Calculated properties

With r²SCAN+rVV10, we obtain for PtO2(010) on top of MgB9N(01-15) an ideal work of separation (W_sep) of 5.20 J m-2, a smallest cross-interface atomic separation of 1.36 angstrom and a potential step due to the interface dipole of 2.09 eV.

Calculations on SrZn2P2(0001) on top of cubic HfO2(111) with r²SCAN+rVV10 yield an ideal work of separation (W_sep) of 0.551 J m-2, a smallest cross-interface atomic separation of 2.03 angstrom and a potential step due to the interface dipole of 0.841 eV.

Calculations on Na(110) on top of ErAs(100) with r²SCAN+rVV10 yield an ideal work of separation (W_sep) of 0.705 J m-2, a smallest cross-interface atomic separation of 2.87 angstrom and a ΔΦ (Na relative to ErAs) of -1.14 eV.

With r²SCAN+rVV10, we obtain for SrBi2O4(100) on top of Mg2NF(001) an ideal work of separation (W_sep) of 0.505 J m-2, a smallest cross-interface atomic separation of 2.10 angstrom and a potential step due to the interface dipole of -0.667 eV.